Computed values

We ran PBEsol on double perovskite Ba2YSbO6 (Fm-3m) and found that its lowest optical phonon at the zone centre (negative if imaginary) is -62.59 cm⁻¹.

We ran r²SCAN on BaScCuSe3 (Cmcm) and found that its mean electron mass is 0.68 electron masses.

When TaNb2CN2 (Cm) is calculated with PBEsol, the energy of formation is -1.00 eV per atom.

When Ba2AgSi (R3m) is calculated with r2SCAN+SOC, the energy of formation is -0.36 eV per atom.

We ran MS-PBEl on Ga3NAs2 (P3m1) (-1.2% biaxial strain in the (10-10) plane) and found that its volume is 18.9 Å³ per atom.

When Rh2Co3Ni (C2/m) (-1% uniaxial strain along [001]) is calculated with HSE12s, the net moment is 1.70 μB per atom.

When KTlCu4Nb2S8 (Pm) (+2% biaxial strain in the (100) plane) is calculated with r²SCAN, the lattice constant a is 5.499 Å, the lattice constant b is 7.576 Å, the lattice constant c is 9.744 Å, the density is 4.014 g/cm³, the mean distance to the nearest neighbour is 2.430 Å and the shortest distance from Nb to its first shell of neighbours is 2.283 Å.

We ran LDA on MgZnTe2 (P-4m2) (+1% biaxial strain in the (100) plane) and found that its volume is 29.7 Å³ per atom.

We ran PBEsol on SrMgZn2 (Amm2) (remark: without LO-TO splitting) and found that its top optical phonon is 204 cm⁻¹.

We ran LDA on HgBr2 (P3m1) (remark: without LO-TO splitting) and found that its top optical phonon is 152 cm⁻¹.

When KAuI2 (C2/m) is calculated with PBEsol, the lowest optical phonon at the zone centre (negative if imaginary) is 40.89 cm⁻¹, the mean electronic relative permittivity is 3.905 and the long-wavelength refractive index (mean over directions) is 1.976.

We ran PET-OMat-S (machine-learned potential) on Ba3Ti2S7 (I4/mmm) and found that its volume is 24.6 Å³ per atom.